AlPtMn6 (Pm-3, no. 200); PBEsol; B0: 257 GPa
Bi2AlS4I (C2/m), +2% biaxial strain in the (001) plane; LDA (VWN); calculated direct band gap: 1.420 eV